Simulation summary

GGA-PBEsol gives Zn3S2Se (space group P3m1) (at 3 GPa) a lattice parameter a of 3.804 angstrom, a lattice parameter c of 9.328 angstrom, a density of 4.819 g/cm^3 and a mean nearest-neighbour distance of 2.308 angstrom.
PBE+D3(BJ) gives MoWS$_{4}$ (space group No. 187) (biaxial ε$_{∥}$ = +0.5%, (0001) plane) (remark: without LO-TO splitting) an ω$_{max}$(Γ) of 464 1/cm.
GGA-PBE gives Fe3Ni (space group Pm-3m) (on the lattice of Fe3Pt) an average DOS within approximately ±0.2 eV of the Fermi level of 1.283 states/eV per atom, an electron spin polarization in an energy window around E$_{F}$ of -76.32 %, an elastic stiffness constant C$_{11}$ of 76.89 GPa, an elastic stiffness constant C$_{12}$ of 108.3 GPa, an elastic stiffness constant C$_{44}$ of 16.99 GPa and a maximum local spin moment of 2.719 μ_B.
GGA-PBE predicts that ZrV$_{3}$Ru$_{2}$B (space group No. 227) has a lattice parameter a of 11.70 angstrom.
GGA-PBE predicts that LiLaZrTiO6 (space group P2/m) has an effective mass of electrons of 0.75 m_0.
LDA predicts that Ag2BiSbO6 (space group R3) (remark: doubtful: the average over energy may be far from the value at the Fermi level itself, and can even change the other way) has an average DOS within approximately ±0.2 eV of the Fermi level of 0.168 states/eV per atom.
GGA-PBE gives L11 PtCu (space group No. 166) a volume of 14.1 Å3/atom.
SevenNet-l3i5 (machine-learned potential) predicts that Ba$_{2}$TiWO$_{6}$ (space group No. 123) has an elastic stiffness constant C$_{44}$ of 66.56 GPa, a Poisson's ratio (Hill) of 0.303, a longitudinal wave velocity of the polycrystalline aggregate of 5.883 km/s, a v$_{t}$ (polycrystal) of 3.127 km/s and a θ$_{D}$ from the mean sound velocity of 433.1 K.